First-principles data

Calculations on Mn incorporated on the vanadium sublattice (Mn(V)) in V₂Ru₃ [I4/mmm] (1/10 substitution) with HISS (remark: doubtful: the cell isn't fully relaxed) yield a density of states within about 0.4 eV of the Fermi energy of 0.403 states/eV per atom, a spin polarisation of the electronic states near the Fermi level of 33.54 %, a total spin magnetic moment of the cell of 1.073 Bohr magnetons and a maximum local spin moment of 4.418 Bohr magnetons.

Calculations on TiMo₂GaC₂ [P6₃/mmc] with HISS yield a density of states within about 0.4 eV of the Fermi energy of 0.329 states/eV per atom.

Calculations on a neutral vacant Ni site (Va(Ni)) (next to 3 Mo, 2 Ni and 5 Si) in MoNi₂Si₃ [Pmc2₁] (24-atom simulation cell) with MS2 yield a density of states within about 0.4 eV of the Fermi energy of 0.284 states/eV per atom.

With DFT-r2SCAN, we obtain for a neutral vacant Se site (Va(Se)) (site 3 of 4) in Hf₂TaSe₄Te₂ [P3m1] (36-atom simulation cell) a density of states within about 0.4 eV of the Fermi energy of 0.388 states/eV per atom.

With r2SCAN+SOC, we obtain for Hf incorporated on the Y sublattice (Hf(Y)) in YNi₅B₂ [Immm] (1/4 substitution) a density of states within about 0.4 eV of the Fermi energy of 0.505 states/eV per atom.

Calculations on Zr3TiRh4 [P4/mmm] with DFT-PBEsol (remark: doubtful: the k-mesh, or the interpolation on it, may be too coarse) yield a density of states within about 0.4 eV of the Fermi energy of 1.027 states/eV per atom.

With OFR2, we obtain for I incorporated on the Se sublattice (I(Se)) in Cu₃PSe₄ [P4̄3m] (1/16 substitution) a density of states within about 0.4 eV of the Fermi energy of 0.406 states/eV per atom.

Calculations on Pd₆Ga₈Al [R3̄] with r2SCAN+SOC yield a density of states within about 0.4 eV of the Fermi energy of 0.234 states/eV per atom.

With AM05, we obtain for Ag incorporated on the Ni sublattice (Ag(Ni)) in CrPt₂Ni [I4̄m2] (1/8 substitution) a density of states within about 0.4 eV of the Fermi energy of 1.199 states/eV per atom, a total spin magnetic moment of the cell of 0.003 Bohr magnetons and a maximum local spin moment of 2.393 Bohr magnetons.

Calculations on a neutral Ta-on-vanadium antisite defect (Ta(V)) (site 2 of 2) in Ta₂WV₃C₆ [C2/m] (24-atom simulation cell) with DFT-HSE06 yield a density of states within about 0.4 eV of the Fermi energy of 0.309 states/eV per atom.

With DFT-HSE06, we obtain for Ga incorporated on the As sublattice (Ga(As)) in Ba₂Au₂SnAs [P6̄m2] (1/4 substitution) a density of states within about 0.4 eV of the Fermi energy of 0.453 states/eV per atom.

With DFT-PBEsol, we obtain for Sn substituting for In (site 1 of 2) in Au12CuIn3 [P4/mmm] (1 in 6) a density of states within about 0.4 eV of the Fermi energy of 0.330 states/eV per atom.

With DFT-HSE06, we obtain for a neutral C self-interstitial (Cᵢ) in Hf₆ZrC₃N₄ [C2/m] (42-atom simulation cell) a density of states within about 0.4 eV of the Fermi energy of 0.205 states/eV per atom.

With AM05, we obtain for MoCuAl₂ [P4/mmm] a density of states within about 0.4 eV of the Fermi energy of 0.583 states/eV per atom and a maximum local spin moment of 0.000 Bohr magnetons.

With DFT-r2SCAN, we obtain for a neutral vacant Ta site (Va(Ta)) (next to 2 Ta and 6 W) in Ta₃W₃Mo [R3m] (28-atom simulation cell) a density of states within about 0.4 eV of the Fermi energy of 0.655 states/eV per atom.

With DFT-r2SCAN, we obtain for HfTi₃C₂ [P3̄m1] a density of states within about 0.4 eV of the Fermi energy of 0.755 states/eV per atom.

With rMS-RPBEl, we obtain for La₂SnGe₂ [P4/mbm] a density of states within about 0.4 eV of the Fermi energy of 0.446 states/eV per atom.

With DFT-PBEsol, we obtain for a neutral vacant Mg site (Va(Mg)) in CaMgCu [P31m] (27-atom simulation cell) a density of states within about 0.4 eV of the Fermi energy of 0.593 states/eV per atom.

Calculations on In substituting for Pb in Ag5Pb2O6 [P-31m] (1 in 4) with DFT-r2SCAN yield a density of states within about 0.4 eV of the Fermi energy of 0.064 states/eV per atom.

Calculations on Fe incorporated on the Ni sublattice (Fe(Ni)) in La₂Ni₂Ga [P4/mbm] (1/12 substitution) with DFT-PBEsol yield a density of states within about 0.4 eV of the Fermi energy of 0.731 states/eV per atom.

With r2SCAN+SOC, we obtain for WTiSn2S8 [C2/m] a density of states within about 0.4 eV of the Fermi energy of 0.386 states/eV per atom.

Calculations on a neutral vacant Pt site (Va(Pt)) (site 3 of 4) in Ca₂ScPt₇P₃ [I4̄m2] (26-atom simulation cell) with DFT-PBEsol yield a density of states within about 0.4 eV of the Fermi energy of 0.344 states/eV per atom.

With DFT-PBEsol, we obtain for Co2NiAl3 [Cmmm] a density of states within about 0.4 eV of the Fermi energy of 0.524 states/eV per atom, a spin polarisation of the electronic states near the Fermi level of 10.27 %, a G_VRH of 80.66 GPa, a polycrystalline Young's modulus (Hill) of 210.4 GPa, a maximum local spin moment of 0.402 Bohr magnetons and a Poisson's ratio νH in the Hill approximation of 0.304.

With DFT-PBEsol, we obtain for a neutral vacant Al site (Va(Al)) (site 2 of 2) in TiAl₂ [P6₃/mmc] (36-atom simulation cell) a density of states within about 0.4 eV of the Fermi energy of 0.645 states/eV per atom.

Calculations on Si incorporated on the Al sublattice (Si(Al)) in InGaAlSb₃ [Amm2] (1/4 substitution) with HSE12 yield a density of states within about 0.4 eV of the Fermi energy of 0.258 states/eV per atom.

With DFT-r2SCAN, we obtain for Au incorporated on the Ni sublattice (Au(Ni)) in L12 PtNi₃ (1/24 substitution) a density of states within about 0.4 eV of the Fermi energy of 1.116 states/eV per atom, a spin polarisation of the electronic states near the Fermi level of -72.06 %, a total spin magnetic moment of the cell of 22.5 Bohr magnetons and a maximum local spin moment of 0.930 Bohr magnetons.

With DFT-PBEsol, we obtain for HfPdAgIn [F4̄3m] a density of states within about 0.4 eV of the Fermi energy of 0.392 states/eV per atom.

Calculations on a neutral interstitial B atom (Bᵢ) in V₈Zn [I4/mmm] (27-atom simulation cell) with DFT-HSE06 yield a density of states within about 0.4 eV of the Fermi energy of 0.813 states/eV per atom.

Calculations on a neutral vacant In site (Va(In)) (site 1 of 3) in Ba₂Zn₃In₄Sn [P4̄m2] (30-atom simulation cell) with DFT-PBEsol yield a density of states within about 0.4 eV of the Fermi energy of 0.397 states/eV per atom.

With DFT-r2SCAN, we obtain for a neutral vacant Cr site (Va(Cr)) in Hf₄CrN₅ [R3̄m] (40-atom simulation cell) a density of states within about 0.4 eV of the Fermi energy of 0.260 states/eV per atom, a spin polarisation of the electronic states near the Fermi level of -5.77 % and a maximum local spin moment of 2.289 Bohr magnetons.

With vdW-DF2, we obtain for Sn substituting for Bi in Ni5GaBi [P4/mmm] (1 in 4) a density of states within about 0.4 eV of the Fermi energy of 0.737 states/eV per atom.

Calculations on fluorite-type NiSi₂ with AM05 yield a density of states within about 0.4 eV of the Fermi energy of 0.324 states/eV per atom.